First-principles data

Gallium-site lead (Pb_Ga) in a sheet of GaS (gallium sulfide) (1 of 18 replaced) was studied in PBE+D3(BJ) (remark: doubtful: the moment doesn't fit the electron count, so bands are partly filled on this k-mesh), where its net μ_spin per cell equals 0.513 μ_B and its largest atomic spin magnetic moment equals 0.072 μ_B.

Within PBEsol, the (010) surface of scotlandite (PbSO3) (5.3 Å slab) is found to have an average nearest-neighbor distance ⟨dNN⟩ of 1.706 Å, a film thickness measured between the outermost atomic centers of 4.801 Å and a separation of the closest pair of atoms of 1.490 Å.

AlIn3As4 (P-43m) was studied in PET-OMAD-S (machine-learned potential), where its V/N equals 26.8 Å^3/atom.

Ga3AlN2P2 (Cm, monoclinic) was studied in PBE, where its electron band mass equals 0.14 m0.

tetradymite-type Bi2Te2Se was studied in vdW-DF2, where its computed minimum direct band gap equals 0.301 eV. Experimentally, Bi2Te2Se (R-3m) has a band gap of 0.3 eV (n-type).

Within rSCAN, a (10-10) film of GaAl5N6 (about 9 Å thick ({11-20} on the underlying hexagonal axes), with In for the outermost Al) is found to have an E_vac − E_VBM of 5.34 eV.

A sheet of AgCuI2 (P21/m) (1 layer) was studied in PBE+D3(BJ), where its electron affinity χ equals 3.24 eV.

Within PBEsol, InGa5As6 (indium gallium arsenide) (P31m, trigonal) is found to have an isotropic shear modulus μ (Hill approximation) of 38.84 GPa, an isotropic Young's modulus in the Voigt–Reuss–Hill (VRH) scheme of 97.66 GPa, a stiffness matrix element C11 of 123.8 GPa, a stiffness matrix element C12 of 44.71 GPa and a stiffness matrix element C13 of 30.19 GPa.

Mg3H2Cl4 (I4/mmm, tetragonal) was studied in HSE06@PBE, where its computed minimum direct band gap equals 5.221 eV.

Sodium-site lithium (Li_Na) in nitratine (NaNO3) (R-3c, rhombohedral) (1 of 8 replaced) was studied in PET-MAD-S 1.6 (machine-learned potential), where its substitution energy E_sub equals 0.02 eV.

Within HSEsol, ordered Cd0.6Zn0.4S (Cm, monoclinic) is found to have a computed minimum direct band gap of 2.212 eV.

Within PBE, the (100) surface of RbNaLi2O2 (Pmn21) (6.9 Å film) (remark: doubtful: it includes the strain energy of another functional's geometry) is found to have a surface energy σ of 0.46 J/m2.

Within PBE, oxygen-site fluorine (F_O) (next to 2 Hf and 1 Ti) in ordered Hf0.5Ti0.5O2 (I-4m2, tetragonal) (1 of 20 replaced) is found to have a substitution energy E_sub of 0.18 eV.

Within MACE-MPA-0 (machine-learned potential), the Li4SiGeO6(010) surface (Cm, monoclinic) (14.2 Å slab) is found to have a surface energy σ of 0.61 J/m2.

A free-standing 2D crystal of NaBiCl4 (sodium bismuth chloride) (C2/m, monoclinic) (2-layer slab) was studied in LDA, where its electron affinity χ equals 5.11 eV.

Within PBE, the (001) surface of Y2HfO5 (yttrium hafnium oxide) (Cmcm, orthorhombic) (10.9 Å slab) is found to have a computed band gap of 3.06 eV.